We ran DD-PBE0 on amorphous indium gallium zinc oxide (In:Ga:Zn = 1:1:4 in atomic ratio) with interstitial oxygen (at a site where it rests at charge 0 as a peroxide ion, with O bonded to Zn at 1.94 Å, Zn at 2.02 Å, Zn at 2.26 Å, and O bonded to In at 2.11 Å, In at 2.19 Å) (remark: a learned potential made the glass; not checked against measurements, and a related check on crystals missed; a single hole may be bound too weakly; one site in one model) and found that its effective Hubbard correlation energy U of the defect is -1.83 eV.

When an O vacancy near the interface of SiO₂ deposited on the polar faces of GaN (1.4 Å inside the a-SiO₂ layer, measured from interface 2 with the N-face (0001̄) of GaN, site bonded to 2 Si atoms) is calculated with HSE (remark: one site in one model; includes a wider rearrangement of the stack; not converged with the cell's size; this method missed its lab check), the U_eff (q = +1) is -2.44 eV.

We ran HSE on interstitial O in amorphous In-Zn oxide (In:Zn = 5:1) (at a site where it rests at charge 0 as a peroxide ion, with O bonded to In at 2.13 Å, In at 2.21 Å, and O bonded to In at 2.14 Å, In at 2.33 Å, In at 2.63 Å) (remark: a learned potential made the glass; not checked against measurements, and a related check on crystals missed; a single hole may be bound too weakly; one site in one model) and found that its effective Hubbard correlation energy U of the defect is -0.99 eV.

We ran HSE on a Ge dangling bond (backed by three Si) near the interface of SiO2 on relaxed Si0.75Ge0.25(001) (0.6 Å into the Si0.75Ge0.25 from interface 2) (remark: one site in one model; this method failed its lab check on Si and SiC) and found that its U_eff (q = 0) is 0.65 eV.

We ran HSE06 (relaxed in HSE06) on O_i in a-In-Zn-O (In:Zn = 1:3) (at a site where it rests at charge 0 as a peroxide ion, with O bonded to Zn at 1.98 Å, In at 2.18 Å, and O bonded to Zn at 1.94 Å, Zn at 2.08 Å, In at 2.27 Å) (remark: a learned potential made the glass; not checked against measurements, and a related check on crystals missed; one site in one model; includes a lasting rearrangement of the glass) and found that its effective Hubbard correlation energy U of the defect is -0.67 eV.

When a •Si≡O_3 centre near the polar-face 4H-SiC/SiO₂ interface (4.6 Å deep in amorphous SiO₂ measured from interface 1, SiO₂ on the (0001) Si face of 4H-SiC) is calculated with HISS (remark: one site in one model; the same calculation in HSE06 missed its lab check), the U_eff (q = 0) is 1.22 eV.

When N_O in amorphous In-Ga-Zn-O (In:Ga:Zn = 3:1:1) (site: O, original coordination: 4 In (2.10, 2.18, 2.23, 2.40 Å)) is calculated with DD-PBE0 (remark: a learned potential made the glass; not checked against measurements, and a related check on crystals missed; a single hole may be bound too weakly; one site in one model), the effective Hubbard correlation energy U of the defect is 0.19 eV.

When interstitial O near the interface of amorphous Al2O3 on amorphous InGaZn4O7 (1.4 Å into the amorphous Al2O3 from interface 2, bonded to 2 Al + 1 In at charge +1, bonded to 2 Al + 1 In at charge -2) is calculated with HISS (remark: one site in one model; the defect moves or rebonds away from this site; its depth differs with its charge; the same calculation in HSE06 missed its lab check), the U_eff (q = 0) is 1.08 eV and the U_eff (q = -1) is -0.80 eV.